DFT results

When the band of the bend of OH bonded to Ru (mixed with the torsion of OH bonded to Si; one mode per cell) at the reacting site after the step O-Ru(C5H5)(CO)2* + H2O → O-Ru(OH)(CO)2* + CpH (earlier: RuCpEt(CO)2 binds at O-H and loses Et as C2H6) on α-cristobalite SiO2(101) with 4.9 single silanols per nm² (1.6 nm² cell) is calculated with r2SCAN+rVV10 (remark: not checked against measurements; the product may have lower forms), the infrared intensity (per cell, field normal to the surface) is 8.0 km/mol.